First-principles data

| compound | case | theory | remark | result |
|---|---|---|---|---|
| a-SiO2 with an OH site density of 4.1 sites/nm² | reaction O-H* + Y(MeCp)3 → O-Y(MeCp)2* + MeCpH (Y(MeCp)3 = tris(methylcyclopentadienyl)yttrium), supercell area 1.45 nm², p_gas = 10 Pa | transition-state theory on r2SCAN+rVV10 | this method missed its lab check on sticking probabilities; one patch of a glass that a learned potential made; the slab has a lower form | Arrhenius activation energy of the surface reaction starting from the adsorbed state at 250 °C 0.41 eV; lg(A/s⁻¹) for the forward reaction of the adsorbed reactant, T = 250 °C 12.8; log10 of the surface reaction rate constant relative to the adsorbed state, k in s⁻¹, T = 250 °C 8.9; log10 of the backward rate constant (s⁻¹) at 250 °C 5.5; log10 of the fraction of impinging molecules that react at 250 °C 0.0 |
| uncovered cubic TaN(100) in a distorted form | reaction HfCl4 → HfCl3* + Cl* at a full inhibitor layer of pyridine (bound by pyridine → C5H4N* + ½ H2; 5.2 per nm²), supercell area 1.54 nm², p_gas = 10 Pa | transition-state theory on optB88-vdW//r2SCAN+rVV10 | not checked against measurements; from a constrained structure, not a true saddle; its electronic state is in doubt; the ideal slab's distortion is peculiar to this cell; the reference layer relaxed to a lower form; the top may be a constrained point on the way into the layer; with estimated vibrations | Arrhenius activation energy of the surface reaction starting from the adsorbed state at 250 °C 2.51 eV; log10 of the surface reaction rate constant relative to the adsorbed state, k in s⁻¹, T = 250 °C -12.6; base-10 logarithm of the per-site forward rate in s⁻¹ at 250 °C, assuming no reverse reaction -21.3 |
| bare (100) face of TiN | reaction Ru(tmm)(CO)3 → Ru(tmm)(CO)2* + CO* (Ru(tmm)(CO)3 = tricarbonyl(trimethylenemethane)ruthenium) at a full inhibitor layer of pinacolborane (bound by HBpin → HBpin*; 2.2 per nm²), supercell area 1.78 nm², p_gas = 10 Pa | transition-state theory on rev-vdW-DF2//r2SCAN+rVV10 | not checked against measurements; from a constrained structure, not a true saddle; with estimated vibrations | Arrhenius activation energy of the surface reaction starting from the adsorbed state at 250 °C 1.31 eV; log10 of the surface reaction rate constant relative to the adsorbed state, k in s⁻¹, T = 250 °C -1.3; log10 of the backward rate constant (s⁻¹) at 250 °C 7.4; base-10 logarithm of the per-site forward rate in s⁻¹ at 250 °C, assuming no reverse reaction -12.6 |
| amorphous HfO2 with 6.7 OH per nm² | reaction O-H* + Ge2H6 → O-GeH3* + GeH4, 1.19 nm² cell, gas at 10 Pa | transition-state theory on ωB97M-V//r2SCAN+rVV10 | r2SCAN+rVV10 missed its lab check on sticking probabilities; a higher saddle may lie on the way; an approximate top, which may be no true saddle; one patch of a glass that a learned potential made | Arrhenius activation energy of the surface reaction starting from the adsorbed state at 250 °C 1.05 eV; log10 of the surface reaction rate constant relative to the adsorbed state, k in s⁻¹, T = 250 °C 0.7; log10 of the backward rate constant (s⁻¹) at 250 °C 1.7; log10 of the fraction of impinging molecules that react at 250 °C -9.1 |
| amorphous MoO3 with 4.1 × 10¹⁴ OH/cm² (model of Mo native oxide) | reaction Ru(EtCp)2 → C14H17Ru* + H* (by C-H scission; Ru(EtCp)2 = bis(ethylcyclopentadienyl)ruthenium) at a full inhibitor layer of bis(dimethylamino)dimethylsilane (bound by SiMe2(NMe2)2 + H* → SiC4H12N* + C2H7N; 2.0 per nm²), less one molecule per cell,, supercell area 1.46 nm², p_gas = 10 Pa | transition-state theory on rev-vdW-DF2//r2SCAN+rVV10 | not checked against measurements; from a constrained structure, not a true saddle; one patch of a glass that a learned potential made; the adsorbed precursor is ionized, so this holds only at about one per cell; with estimated vibrations | Arrhenius activation energy of the surface reaction starting from the adsorbed state at 250 °C 1.38 eV; log10 of the surface reaction rate constant relative to the adsorbed state, k in s⁻¹, T = 250 °C 0.3; base-10 logarithm of the per-site forward rate in s⁻¹ at 250 °C, assuming no reverse reaction -6.6 |
| bare tungsten(110) | reaction MoCl5 → MoCl4* + Cl* at a full inhibitor layer of acetone (bound by acetone → C3H5O* + ½ H2; 4.7 per nm²), less one molecule per cell,, supercell area 1.48 nm², p_gas = 10 Pa | transition-state theory on rev-vdW-DF2//r2SCAN+rVV10 | not checked against measurements; the inhibitors move aside, over an unknown barrier; with estimated vibrations | Arrhenius activation energy of the surface reaction starting from the adsorbed state at 400 °C 0.51 eV; log10 of the surface reaction rate constant relative to the adsorbed state, k in s⁻¹, T = 400 °C 9.4; log10 of the backward rate constant (s⁻¹) at 400 °C 11.7; base-10 logarithm of the per-site forward rate in s⁻¹ at 400 °C, assuming no reverse reaction 4.1 |
| bare copper(111) | reaction [C8H17O3P]H* + RuO4 → [C8H17O3P]ORuO2(OH)* at a full inhibitor layer of octylphosphonic acid (bound by OctPO3H2 → PC8H18O3* + ½ H2; 5.4 per nm²), supercell area 1.48 nm², p_gas = 10 Pa | transition-state theory on r2SCAN+rVV10 | not checked against measurements; with estimated vibrations | Arrhenius activation energy of the surface reaction starting from the adsorbed state at 250 °C 1.02 eV; lg(A/s⁻¹) for the forward reaction of the adsorbed reactant, T = 250 °C 11.6; log10 of the surface reaction rate constant relative to the adsorbed state, k in s⁻¹, T = 250 °C 1.7; log10 of the backward rate constant (s⁻¹) at 250 °C -5.0; log10 of the fraction of impinging molecules that react at 250 °C -10.0 |
| Si0.5Ge0.5(100), with OH on each dimer's Si and H on its Ge, on alternate sides of the row | reaction O-[C3H9Si]* + MoCl5 → O-MoCl4* + [C3H9Si]Cl at a full inhibitor layer of (dimethylamino)trimethylsilane (bound by SiMe3(NMe2) + H* → SiC3H9* + C2H7N; 3.3 per nm²), 1.22 nm² cell, gas at 10 Pa | transition-state theory on rev-vdW-DF2//r2SCAN+rVV10 | not checked against measurements; a higher saddle may lie on the way; an electron may have moved between the precursor and the surface; from a constrained structure, not a true saddle; one random arrangement of the alloy; with estimated vibrations | Arrhenius activation energy of the surface reaction starting from the adsorbed state at 400 °C 3.81 eV; log10 of the surface reaction rate constant relative to the adsorbed state, k in s⁻¹, T = 400 °C -15.7; log10 of the fraction of impinging molecules that react at 400 °C -28.2 |
| hydroxylated wurtzite ZnO(0001) (5.6 bridging OH/nm²) | reaction MoCl5 → MoCl3* + Cl* + Cl* (in which further bonds part too), supercell area 1.08 nm², p_gas = 10 Pa | transition-state theory on HSE06-D3(BJ)//r2SCAN+rVV10 | r2SCAN+rVV10 missed its lab check on sticking probabilities; a lower path may exist; includes a rearrangement of the surface; other bonds change too; the polar slab has an unscreened field | Arrhenius activation energy of the surface reaction starting from the adsorbed state at 250 °C 0.57 eV; log10 of the surface reaction rate constant relative to the adsorbed state, k in s⁻¹, T = 250 °C 7.8 |
| bare Ru(0001) | reaction Ru(tmm)(CO)3 → C7H5O3Ru* + H* (by C-H scission; Ru(tmm)(CO)3 = tricarbonyl(trimethylenemethane)ruthenium) at a full inhibitor layer of (tert-butyl)(dimethylamino)dimethylsilane (bound by SiMe2(tBu)(NMe2) → SiC8H20N* + ½ H2; 1.9 per nm²), 1.57 nm² cell, gas at 10 Pa | transition-state theory on rev-vdW-DF2//r2SCAN+rVV10 | not checked against measurements; an unconfirmed saddle; the inhibitors move aside, over an unknown barrier; with estimated vibrations | Arrhenius activation energy of the surface reaction starting from the adsorbed state at 250 °C 1.53 eV; log10 of the surface reaction rate constant relative to the adsorbed state, k in s⁻¹, T = 250 °C -2.3; log10 of the backward rate constant (s⁻¹) at 250 °C 3.5; log10 of the fraction of impinging molecules that react at 250 °C -15.7 |
| Si(100)-(2×1), with one OH and one H on each dimer, and every OH on the same side of the row | reaction O-H* + Ru(dmbd)(CO)3 → O-Ru(CO)3(dmbd·H)* (Ru(dmbd)(CO)3 = tricarbonyl(2,3-dimethylbutadiene)ruthenium), 1.18 nm² cell, gas at 10 Pa | transition-state theory on optB88-vdW//r2SCAN+rVV10 | r2SCAN+rVV10 missed its lab check on sticking probabilities; the saddle may be that of another motion | Arrhenius activation energy of the surface reaction starting from the adsorbed state at 250 °C 1.29 eV; log10 of the surface reaction rate constant relative to the adsorbed state, k in s⁻¹, T = 250 °C 0.1; log10 of the backward rate constant (s⁻¹) at 250 °C 3.8; base-10 logarithm of the per-site forward rate in s⁻¹ at 250 °C, assuming no reverse reaction -6.8 |
| a-Si3N4 with an areal density of 4.3 per nm² for NH2 and 4.3 per nm² for NH | reaction [C8H17O3P]H* + MoO2Cl2 → [C8H17O3P]MoO2Cl* + HCl at a full inhibitor layer of octylphosphonic acid (bound by OctPO3H2 + NH2* → PC8H18O3* + NH3; 4.3 per nm²), less one molecule per cell,, supercell area 1.16 nm², p_gas = 10 Pa | transition-state theory on HSE06-D3(BJ)//r2SCAN+rVV10 | not checked against measurements; an unconfirmed saddle; its edge-sharing tetrahedra may be unusually reactive; one patch of a glass that a learned potential made; the reference layer relaxed to a lower form; the slab has a lower form; with estimated vibrations | Arrhenius activation energy of the surface reaction starting from the adsorbed state at 400 °C 0.47 eV; log10 of the surface reaction rate constant relative to the adsorbed state, k in s⁻¹, T = 400 °C 8.2; log10 of the fraction of impinging molecules that react at 400 °C -4.8 |
| amorphous WO3 with 4.1 OH/nm² (model of the native oxide on W) | reaction [C2H3O2]* + MoCl5 → Cl* + [C2H3O2]MoCl4 at a full inhibitor layer of acetic acid (bound by AcOH + OH* → C2H3O2* + H2O; 3.4 per nm²), less one molecule per cell,, supercell area 1.46 nm², p_gas = 10 Pa | transition-state theory on HSE06-D3(BJ)//r2SCAN+rVV10 | not checked against measurements; from a constrained structure, not a true saddle; one patch of a glass that a learned potential made; with estimated vibrations | Arrhenius activation energy of the surface reaction starting from the adsorbed state at 400 °C 1.50 eV; log10 of the surface reaction rate constant relative to the adsorbed state, k in s⁻¹, T = 400 °C 2.0; log10 of the backward rate constant (s⁻¹) at 400 °C 6.1; log10 of the fraction of impinging molecules that react at 400 °C -6.9 |
| hydroxylated ZrO2(-111) in the monoclinic phase, with 4.5 bridging OH/nm² | reaction Mo(cht)(CO)3 → Mo(cht)(CO)2* + CO (Mo(cht)(CO)3 = tricarbonyl(cycloheptatriene)molybdenum), supercell area 1.33 nm², p_gas = 10 Pa | transition-state theory on ωB97M-V//r2SCAN+rVV10 | r2SCAN+rVV10 missed its lab check on sticking probabilities; a lower, reacted state exists; includes a rearrangement of the surface; the saddle may be that of another motion; with estimated vibrations | Arrhenius activation energy of the surface reaction starting from the adsorbed state at 250 °C 1.91 eV; log10 of the surface reaction rate constant relative to the adsorbed state, k in s⁻¹, T = 250 °C -5.7 |
| AlN(0001), with NH2 on three in four of the top Al atoms and NH3 on the rest, carrying the product of Mo(cht)(CO)3 → Mo(cht)(CO)2* + CO | reaction Mo(cht)(CO)2* + H2 → Mo(cht)(CO)2(H2) (which leaves the surface), supercell area 1.00 nm², p_gas = 10 Pa | transition-state theory on rev-vdW-DF2//r2SCAN+rVV10 | not checked against measurements; a higher saddle may lie on the way; an unconfirmed saddle; the polar slab has an unscreened field | Arrhenius activation energy of the surface reaction starting from the adsorbed state at 250 °C 0.65 eV; log10 of the surface reaction rate constant relative to the adsorbed state, k in s⁻¹, T = 250 °C 5.3; log10 of the fraction of impinging molecules that react at 250 °C -7.1 |
| a-TiO2 with an OH site density of 4.1 sites/nm² | reaction Mo(C6H6)2 → Mo(C6H6)* + C6H6, supercell area 1.46 nm², p_gas = 10 Pa | transition-state theory on rev-vdW-DF2//r2SCAN+rVV10 | this method missed its lab check on sticking probabilities; a lower path may exist; a spin crossing wasn't calculated; an electron probably moves on adsorption; one patch of a glass that a learned potential made; the adsorbed molecule is an ion; the saddle covers only part of the step; the saddle may be that of another motion | Arrhenius activation energy of the surface reaction starting from the adsorbed state at 250 °C 1.28 eV; log10 of the surface reaction rate constant relative to the adsorbed state, k in s⁻¹, T = 250 °C 0.7 |
| a-Al2O3 with an OH site density of 7.2 sites/nm² | reaction O-H* + GaCl3 → O-GaCl2* + HCl at a full inhibitor layer of aniline (bound by aniline + OH* → C6H6N* + H2O; 4.5 per nm²), less one molecule per cell,, supercell area 1.11 nm², p_gas = 10 Pa | transition-state theory on optB88-vdW//r2SCAN+rVV10 | not checked against measurements; one patch of a glass that a learned potential made; the slab has a lower form; with estimated vibrations | Arrhenius activation energy of the surface reaction starting from the adsorbed state at 250 °C 0.96 eV; log10 of the surface reaction rate constant relative to the adsorbed state, k in s⁻¹, T = 250 °C 3.8; log10 of the backward rate constant (s⁻¹) at 250 °C 8.5; Arrhenius desorption energy E_des of the gaseous product, T = 250 °C 0.37 eV; common logarithm of k_des in s⁻¹ for the volatile product at 250 °C 11.4; log10 of the fraction of impinging molecules that react at 250 °C -2.4 |
| bare molybdenum(110) | reaction Mo(CO)6 → Mo(CO)5* + CO* at a full inhibitor layer of N,N-dimethylaniline (bound by PhNMe2 → C8H10N* + ½ H2; 2.0 per nm²), supercell area 1.54 nm², p_gas = 10 Pa | transition-state theory on optB88-vdW//r2SCAN+rVV10 | not checked against measurements; from a constrained structure, not a true saddle; with estimated vibrations | Arrhenius activation energy of the surface reaction starting from the adsorbed state at 250 °C 0.52 eV; log10 of the surface reaction rate constant relative to the adsorbed state, k in s⁻¹, T = 250 °C 4.0; log10 of the fraction of impinging molecules that react at 250 °C -6.7 |
| bare iridium(111) | reaction HfCp(NMe2)3 → C11H22HfN3* + H* (by C-H scission; HfCp(NMe2)3 = (cyclopentadienyl)tris(dimethylamido)hafnium), supercell area 1.02 nm², p_gas = 10 Pa | transition-state theory on optB88-vdW//r2SCAN+rVV10 | r2SCAN+rVV10 missed its lab check on sticking probabilities; crowded by its periodic images; the adsorbed molecule has a nearly broken bond | Arrhenius activation energy of the surface reaction starting from the adsorbed state at 250 °C 0.93 eV; log10 of the surface reaction rate constant relative to the adsorbed state, k in s⁻¹, T = 250 °C 4.4 |